{"formula": "L12 TiCo3", "case": "+1.5% biaxial strain in (001), no Poisson relaxation", "xc": "r²SCAN", "remark": "doubtful", "mean distance to the nearest neighbour [Å]": 2.555, "shortest distance from Ti to its first shell of neighbours [Å]": 2.555, "longest distance from Ti to its first shell of neighbours [Å]": 2.574}
{"formula": "GeSiC2", "sg": "R3m", "case": "under 20 GPa", "xc": "HSE", "calculated smallest direct gap [eV]": 2.890}
{"formula": "NaAlNH", "sg": "P63mc", "xc": "GGA-PBEsol", "calculated smallest direct gap [eV]": 3.408}
{"formula": "Ga3NAs2", "sg": "I-4m2", "case": "+0.5% biaxial strain in the (001) plane", "xc": "r²SCAN", "remark": "without LO-TO splitting", "top optical phonon [cm⁻¹]": 447}